formula  symmetry  theory  asymmetry parameter of the electric field gradient at the scandium site  absolute value of CQ for ⁴⁵Sc [MHz]
CuO3Sc  P63/mmc, hexagonal  r2SCAN+rVV10  0.00  26.38
Sc2Cu4As5  I4/mmm  r2SCAN+rVV10  0.00  3.37